Computed values

ScNi₄Au in #216 by PBEsol+DMFT -> largest persistent d-electron local moment in the paramagnet 0.174 μB, highest instantaneous on-site magnetic moment of the d electrons 1.012 μB
TaO (tantalum monoxide) in #221, (110) slab, 15.8 Å thick film by SevenNet-l3i5 (machine-learned potential) -> surface energy γ 2.52 J/m2
CsRb₃Cd₂Sn₂Te₈ in #16 by DFT-r2SCAN -> volume per atom 38.2 Å³ per atom
Sr₂HfSnO₆ in #14, V_{Sr} (q = 0) center, pure-element reservoirs, 40-atom supercell by DFT (LDA) (remark: doubtful: it includes the strain energy of another functional's geometry) -> defect formation enthalpy ΔHf 10.04 eV
PdNi₄AlP in #123, Pt_{Pd} center, substitution level 1/4 by DFT-HSE06 -> D(E) averaged from about 0.4 eV below to about 0.4 eV above EF 0.141 states/eV per atom
Mo12SnPb3 in Fm-3 by DFT-PBEsol -> ΔEf 0.30 eV per atom
Rh2Pt in I4/mmm by DFT-PBEsol -> frequency of the lowest Γ-point optical mode (negative values denote imaginary frequencies) 124.9 1/cm
GaAl3PAs3 in P3m1, neutral Ga vacancy, 32-atom cell, from the pure elements by DFT-PBEsol (remark: doubtful) -> defect formation enthalpy ΔHf 3.40 eV
Zn5STe4 in Imm2, (100) surface, 6.3 Å film by DFT-PBEsol -> surface energy γ 0.36 J/m2
Zr4FeCu3 in P4/mmm, neutral Fe vacancy, 32-atom cell by TM (remark: doubtful: the cells may be in different spin or electronic states, so their differences needn't come from the stated change) -> D(E) averaged from about 0.4 eV below to about 0.4 eV above EF 0.994 states/eV per atom, spin polarization around the Fermi energy -5.07 %, net spin magnetisation per cell 2.821 μB, highest spin moment of any atom 1.384 μB
CoNiSn4 in R-3m by PET-OMat-S (machine-learned potential) -> isotropic shear modulus μ (Hill approximation) 31.93 GPa, VRH Young's modulus 85.02 GPa, elastic stiffness c11 122.8 GPa, elastic stiffness c12 60.17 GPa, elastic stiffness c13 67.51 GPa, elastic stiffness c33 119.3 GPa
Ba₂FeTaO₆ (barium iron tantalate) in #225, Mn_{Fe} center, substitution level 1/4 by DFT-r2SCAN (remark: not the ground state; doubtful) -> calculated largest eigenvalue gap in the neighborhood of the Fermi level 0.426 eV